Calculated properties

| formula | space group | functional | remark | result | expt. |
|---|---|---|---|---|---|
| CrGeO3 | P-31m | r2SCAN meta-GGA | - | largest atom-resolved magnetic moment 2.36 Bohr magnetons; magnetization 0.00 T; ferromagnetic stabilization energy relative to the lowest competing magnetic order -93 meV per magnetic atom | - |
| Cr3N2 | #139 | r2SCAN meta-GGA | - | largest atom-resolved magnetic moment 2.37 Bohr magnetons; magnetization 0.48 T; Fermi-level spin polarization magnitude 26 % | - |
| β-MnS | - | r2SCAN+rVV10 | - | largest atom-resolved magnetic moment 4.09 Bohr magnetons; magnetization 0.00 T; ferromagnetic stabilization energy relative to the lowest competing magnetic order -210 meV per magnetic atom | ordered moment 5 μB (β, zinc blende, for Mn) |
| Sc3BN | #166 | r2SCAN meta-GGA | the magnetic order is undecided | largest atom-resolved magnetic moment 0.09 Bohr magnetons; magnetization 0.03 T; Fermi-level spin polarization magnitude 3 %; ferromagnetic stabilization energy relative to the lowest competing magnetic order 1 meV per magnetic atom | - |
| V12Co2GaSi | #202 | r2SCAN meta-GGA | the magnetic order is undecided | largest atom-resolved magnetic moment 0.34 Bohr magnetons; magnetization 0.01 T; Fermi-level spin polarization magnitude 0.00 %; ferromagnetic stabilization energy relative to the lowest competing magnetic order 1 meV per magnetic atom | - |
| Na2NiHfO4 | #13 | r2SCAN+U | - | largest atom-resolved magnetic moment 1.69 Bohr magnetons; magnetization 0.00 T; ferromagnetic stabilization energy relative to the lowest competing magnetic order -1 meV per magnetic atom | - |
| Be4SbO7 | #216 | r2SCAN meta-GGA | - | largest atom-resolved magnetic moment 0.14 Bohr magnetons; magnetization 0.10 T; Fermi-level spin polarization magnitude 100 %; ferromagnetic stabilization energy relative to the lowest competing magnetic order 21 meV per magnetic atom | - |
| CuPd4O5 | #84 | r2SCAN+U | the magnetic order is undecided | largest atom-resolved magnetic moment 0.62 Bohr magnetons; magnetization 0.09 T; Fermi-level spin polarization magnitude 52 %; ferromagnetic stabilization energy relative to the lowest competing magnetic order -1 meV per magnetic atom | - |
| MnTiGeO5 | #58 | r2SCAN+U | - | largest atom-resolved magnetic moment 4.03 Bohr magnetons; magnetization 0.00 T; ferromagnetic stabilization energy relative to the lowest competing magnetic order -2 meV per magnetic atom | - |
| HfReC2 | P63/mmc | r2SCAN meta-GGA | the magnetic order is undecided | largest atom-resolved magnetic moment 0.25 Bohr magnetons; magnetization 0.11 T; Fermi-level spin polarization magnitude 30 %; ferromagnetic stabilization energy relative to the lowest competing magnetic order 4.1 meV per magnetic atom | - |
| MgOs2O6 | #136 | r2SCAN meta-GGA | - | largest atom-resolved magnetic moment 1.03 Bohr magnetons; magnetization 0.00 T; ferromagnetic stabilization energy relative to the lowest competing magnetic order -145 meV per magnetic atom | - |
| FeIn2SnO6 | R3 | r2SCAN meta-GGA | the magnetic order is undecided | largest atom-resolved magnetic moment 3.44 Bohr magnetons; magnetization 0.00 T; Fermi-level spin polarization magnitude 0.00 % | - |
| Li3CrF6 | #146 | r2SCAN+U | the magnetic order is undecided | largest atom-resolved magnetic moment 2.41 Bohr magnetons; magnetization 0.36 T; ferromagnetic stabilization energy relative to the lowest competing magnetic order 0.0 meV per magnetic atom | - |
| KNbS2 | #11 | r2SCAN meta-GGA | the magnetic order is undecided | largest atom-resolved magnetic moment 0.14 Bohr magnetons; magnetization 0.00 T; Fermi-level spin polarization magnitude 0.00 %; ferromagnetic stabilization energy relative to the lowest competing magnetic order -3 meV per magnetic atom | - |
| cubic perovskite BaMoO3 | Pm-3m | r2SCAN+rVV10 | - | largest atom-resolved magnetic moment 0.80 Bohr magnetons; magnetization 0.00 T; Fermi-level spin polarization magnitude 0.00 %; ferromagnetic stabilization energy relative to the lowest competing magnetic order -102 meV per magnetic atom | - |
| Ni(ClO3)2 | #14 | r2SCAN+U | - | largest atom-resolved magnetic moment 1.72 Bohr magnetons; magnetization 0.00 T; ferromagnetic stabilization energy relative to the lowest competing magnetic order -3 meV per magnetic atom | - |